[DFT-HSE06] MnZr2TiS6 (R3, #146): calculated bandgap energy = 0.11 eV
[r2SCAN+rVV10] BaCmCl5 (C2/c, #15): calculated bandgap energy = 3.62 eV
[DFT-r2SCAN] Ba2In3Ga5 (P-4m2, #115): calculated bandgap energy = 0.00 eV
[DFT-HSE06] VSbS2 (C2/c): calculated bandgap energy = 0.00 eV